First-principles data

* a-InGaZnO4 (cooling rate 270 K/ps), O atom (bonded to 1 In, 2 Ga and 1 Zn; 3.21 Å from the defect) at an O vacancy (charge 0; the missing O was bonded to 1 In and 2 Zn; nearest metals Zn at 1.4 Å, In at 1.7 Å, Zn at 1.8 Å, In at 3.2 Å and Zn at 3.5 Å): HSE06 on r2SCAN geometries (remark: such values missed their lab check; a learned potential made the glass; the structure isn't a minimum in HSE06) ¹⁷O C_Q 2.64 MHz
* ZrO2 (polar orthorhombic, No. 29) doped with Lu and Ta on 6.25% and 6.25% of the cation sites respectively, stress-free, one quasi-random Zr28Lu2Ta2O64 cell, uniform polarization reversal with oxygen crossing the cation planes, through Pbcm: r2SCAN+rVV10 anion switching displacement relative to the cations (mean) 0.697 Å, effective charge per anion over the polarisation reversal path -2.02 e